Calculated properties

HSE06 ΔSCF on r²SCAN+rVV10 geometries predicts that a surface Hf atom (bonded to 5 O, and to O of the adsorbate; 1.3 Å below the adsorbate-free surface's top heavy atom) beside intact adsorbed Mo(CO)6 on bare monoclinic-phase HfO<sub>2</sub> (001) substrate (coverage 0.95 per nm²) (remark: its lab check passed, but had no case like this; the surface is metastable, as it has a lower form; a bond of the surface opens; less sure for a transition metal in a compound) has a core-level Hf 4f7/2 binding-energy shift (relative to the substrate's own line) of -0.08 eV.